Simulation summary

| compound | symmetry | system | functional | magnetic moment [μB per atom] |
|---|---|---|---|---|
| CrAgSeTe | No. 160 | (0001) biaxial strain, ε = -1.5% | DFT (PBEsol) | 0.75 |
| CrVO3 | R32 | -2% biaxial strain in the (0001) plane | DFT (PBE) | 0.00 |